Simulation summary

[r2SCAN meta-GGA] ZrTi5Zn4 [P4/mmm]: electronic density of states at the Fermi level N(EF) = 0.53 per eV per atom
[r2SCAN meta-GGA] Ti3Rh5Pd [P63/mcm]: ΔHf = -0.72 eV per atom